Calculated properties

Q: What does r2SCAN give for Ta2Co2AlSb in I-42d (at 600 K)?
A: The median phonon mean free path for heat conduction is 49 nm, the median group velocity of heat-carrying phonons is 3.0 km s⁻¹ and the κ-weighted median phonon relaxation time is 15 ps.

Task: estimate the r2SCAN result for Cs4IrO4 in C2/m (at 300 K).
Answer: median phonon mean free path for heat conduction 8.3 nm, median group velocity of heat-carrying phonons 1.4 km s⁻¹ and κ-weighted median phonon relaxation time 5.6 ps

Q: What does r2SCAN give for In3GeO6 in Cmc21 (T/K = 300)?
A: The median phonon mean free path for heat conduction is 30 nm, the median group velocity of heat-carrying phonons is 2.5 km s⁻¹ and the κ-weighted median phonon relaxation time is 9.9 ps.

Task: estimate the r2SCAN result for TiV2Se4 in C2/m (T/K = 300).
Answer: median phonon mean free path for heat conduction 33 nm, median group velocity of heat-carrying phonons 2.5 km s⁻¹ and κ-weighted median phonon relaxation time 12 ps

Task: estimate the r2SCAN+U result for delafossite AgCrO2 in R-3m (T/K = 300).
Answer: median phonon mean free path for heat conduction 61 nm, median group velocity of heat-carrying phonons 4.3 km s⁻¹ and κ-weighted median phonon relaxation time 13 ps

Task: estimate the r2SCAN result for BaSiN2 in Cmce (at 600 K).
Answer: median phonon mean free path for heat conduction 8.4 nm, median group velocity of heat-carrying phonons 2.8 km s⁻¹ and κ-weighted median phonon relaxation time 4.0 ps

Task: estimate the r2SCAN result for NaScGe2O6 in C2/c (T/K = 300).
Answer: median phonon mean free path for heat conduction 13 nm, median group velocity of heat-carrying phonons 3.0 km s⁻¹ and κ-weighted median phonon relaxation time 3.7 ps

Q: What does r2SCAN+rVV10 give for CsGdSiS4 in P212121 (T/K = 600)?
A: The median phonon mean free path for heat conduction is 6.4 nm, the median group velocity of heat-carrying phonons is 1.6 km s⁻¹ and the κ-weighted median phonon relaxation time is 4.1 ps.